DFT results

[PET-MAD-S 1.6+D3(BJ) (machine-learned potential)] GaInSe2 (No. 160) (remark: without LO-TO splitting): highest zone-center phonon = 267 cm-1
[optB86b-vdW] (001) Ru2Si surface (No. 62), 14.8 Å film: work function = 4.82 eV